formula & system & theory & result \\
\hline
water-solvated [Cu(NO₃)(H₂O)₃] complex & tetrahedral, singlet, ligand bound by 1 O; ligand, in any protonation state: nitrate & ωB97M-V/SMD//B3LYP-D4 with no outer waters & IAO-derived charge on the copper atom 0.75 e; intrinsic atomic orbital (IAO) charge of the NO₃ ligand -0.88 e; IAO group charge averaged over the water ligands 0.04 e; q_IAO(most positive H) 0.431 e \\
[Cu(C₃H₃O₄)(H₂O)₄]+ (solvent: water) & square pyramidal, doublet, ligand bound by 1 carboxyl O, protonated at carboxyl O; ligand, in any protonation state: malonate & ωB97M-V/SMD//B3LYP-D4 with no outer waters & IAO-derived charge on the copper atom 1.45 e; intrinsic atomic orbital charge on the malonate ligand -0.67 e; IAO group charge averaged over the water ligands 0.05 e; q_IAO(most positive H) 0.445 e; spin population ρs(Cu) 0.77 \\
water-solvated [Cu(SO₄)(H₂O)₅] complex & octahedral, doublet, ligand bound by 1 sulfuryl O; ligand, in any protonation state: sulfate & ωB97M-V/SMD//B3LYP-D4 with no outer waters & IAO-derived charge on the copper atom 1.45 e; intrinsic atomic orbital (IAO) charge of the SO₄ ligand -1.66 e; IAO group charge averaged over the water ligands 0.04 e; q_IAO(most positive H) 0.439 e; spin population ρs(Cu) 0.79 \\
aqueous [Cu(C2H3N)(H2O)5]²⁺ & octahedral, doublet, ligand bound by 1 N; ligand, in any protonation state: acetonitrile & ωB97M-V/SMD//B3LYP-D4 with no outer waters & IAO-derived charge on the copper atom 1.47 e; intrinsic atomic orbital charge on the acetonitrile ligand 0.14 e; IAO group charge averaged over the water ligands 0.08 e; q_IAO(most positive H) 0.441 e; spin population ρs(Cu) 0.80 \\
[Cu(HS)(H₂O)₄]+ (solvent: water) & square pyramidal, doublet; ligand, in any protonation state: sulfide & ωB97M-V/SMD//B3LYP-D4 with no outer waters & IAO-derived charge on the copper atom 1.30 e; intrinsic atomic orbital (IAO) charge of the HS ligand -0.61 e; IAO group charge averaged over the water ligands 0.08 e; q_IAO(most positive H) 0.438 e; spin population ρs(Cu) 0.66 \\